Task: estimate the optB88-vdW result for Pb2TeI2 (space group R-3m, rhombohedral).
Answer: lowest optical-branch frequency at the BZ center (negative for an imaginary mode) 37.43 cm-1

Q: What does r²SCAN give for YMoSn (space group P4/nmm, tetragonal) (remark: without LO-TO splitting)?
A: The ω_max(Γ) is 226 cm-1.

Q: What does BEEF-vdW give for Ag2In4Ni2BiSb3 (space group C2)?
A: The ΔE_f is 0.1 eV atom⁻¹.

Task: estimate the r²SCAN result for Ca3AlO4F (space group I4/mcm) (on the lattice of Sr3AlO4F) (remark: without LO-TO splitting).
Answer: ω_max(Γ) 697 cm-1

Q: What does SOGGA11 give for InAl2B2N5 (space group Imm2, orthorhombic) (-1.5% uniaxial strain along [001])?
A: The elastic strain energy is 2.164 meV per atom and the longitudinal stress in uniaxial tension (+) or compression (−) is -4.889 GPa.

Task: estimate the GGA-PBEsol result for Ba2LaRuO6 (space group R-3, rhombohedral) (+0.75% biaxial strain in the (0001) plane) (remark: not the ground state; without LO-TO splitting).
Answer: ω_max(Γ) 721 cm-1

Q: What does r²SCAN give for AlBN2 (space group P3m1) (+1% biaxial strain in the (0001) plane)?
A: The strain perpendicular to the (0001) plane is -0.349 %.

Q: What does GGA-PBEsol give for PbO2 (space group I4/m)?
A: The lowest optical-branch frequency at the BZ center (negative for an imaginary mode) is 47.07 cm-1.

Q: What does PET-OMat-S (machine-learned potential) give for ZrTiV4Mo6 (space group C2/m, monoclinic)?
A: The volume per atom is 15 Å³ per atom.

Task: estimate the GGA-PBEsol result for AgBO2 (space group Cc, monoclinic) (remark: without LO-TO splitting).
Answer: ω_max(Γ) 1364 cm-1

Q: What does r2SCAN+D3(BJ) give for 1T-TaSe2 (space group P-3m1, trigonal) (-0.8% uniaxial strain along [11-20])?
A: The electronic DOS in a window of about ±0.2 eV centered on the Fermi energy is 0.500 states/eV per atom, the Fermi velocity averaged over the Fermi surface is 5.392 10⁵ m/s, the elastic strain energy is 0.582 meV per atom and the longitudinal stress in uniaxial tension (+) or compression (−) is -1.123 GPa.

Task: estimate the HSE03 result for Ba3Ca3Bi2SbH3 (space group R32, rhombohedral) (at 2 GPa) (remark: without LO-TO splitting).
Answer: ω_max(Γ) 897 cm-1